| formula | case | functional | remark | shortest bond from adsorbate Zn to surface Ga [Å] | shortest bond from adsorbate Zn to surface F [Å] | shortest bond from adsorbate C to surface Ga [Å] | largest change in Zn-C bond length on adsorption [Å] | largest change in C-C bond length on adsorption [Å] | largest change in C-H bond length on adsorption [Å] |
|---|---|---|---|---|---|---|---|---|---|
| ZnEt2 adsorbed on fluorinated β-Ga2O3(010), with 2.9 terminal F and 8.7 bridging F per nm² | coverage 0.73 per nm², intact | r2SCAN+rVV10 | the surface is metastable, as it has a lower form; at best metastable, as a reacted form is lower in r2SCAN+rVV10; a bond of the surface opens | 2.79 | 2.04 | 2.11 | 0.275 | 0.028 | 0.012 |